Computed values

DFT-PBEsol run on Ni5Ru3Si12 (C222) (remark: doubtful: the cell and its end members may not have kept one structure) finished: ΔE_mix vs. P-4c2 Ru2Si3 and P-4c2 Ni2Si3 = 72.33 meV atom⁻¹